Ba$_{7}$Mg$_{2}$Au$_{2}$ (#65) | r2SCAN | states at Fermi level with spin-orbit coupling: 0.99 per eV per atom